Al1 N3 Sc1 Y1 (P3m1); SevenNet-l3i5 (machine-learned potential); bulk modulus B0 180 GPa